{"formula": "francium lutetium silver bromide Fr₂LuAgBr₆", "sg": "No. 225", "case": "ε_[110] = +1.5%, uniaxial", "xc": "r2SCAN+D3(BJ)-ATM", "remark": "without LO-TO splitting", "top zone-centre optical mode [cm⁻¹]": 187}
{"formula": "Na₂SnTeO₆", "sg": "No. 148", "xc": "MACE-MPA-0 (machine-learned potential)", "remark": "without LO-TO splitting", "top zone-centre optical mode [cm⁻¹]": 739}